Computed values

r2SCAN+rVV10 run on H2O2 on Cl-terminated Si0.5Ge0.5(100)-(2×1), with one Cl per dimer atom, coverage 0.82 per nm², reacted: split into 2 × OH (on Si), 1 O-O bond opened (remark: not checked against measurements; one random arrangement of the alloy; other products may be lower) finished: reactive chemisorption energy, gas-phase reference (negative = exothermic) = -4.40 eV
RPBE-D3//r2SCAN+rVV10 run on Ti(OMe)4 adsorbed on Si(100)-(2×1), with one Cl on each dimer atom, coverage 0.85 per nm², reacted: TiC4H12O4Cl (with Cl from the surface, on Si) (remark: not checked against measurements; counts from the monomer, though the vapour can be largely dimers; other products may be lower) finished: reactive chemisorption energy, gas-phase reference (negative = exothermic) = -0.31 eV
HSE06-D3//r2SCAN+rVV10 run on GaEt3 adsorbed on bare β-Ga2O3(010), coverage 0.73 per nm², reacted: split into GaC4H10 (on O) and C2H5 (on Ga), 1 Ga-C bond opened (remark: not checked against measurements; the surface is metastable, as it has a lower form; other products may be lower) finished: reactive chemisorption energy, gas-phase reference (negative = exothermic) = -3.87 eV
RPBE-D3//r2SCAN+rVV10 run on HCOOH bound to hydroxylated monoclinic ZrO2(-111), areal density of bridging OH 4.5/nm², coverage 0.75 per nm², reacted: split into CHO2 (on Zr) and H (on O), 1 O-H bond opened (remark: not checked against measurements; other products may be lower) finished: reactive chemisorption energy, gas-phase reference (negative = exothermic) = -1.83 eV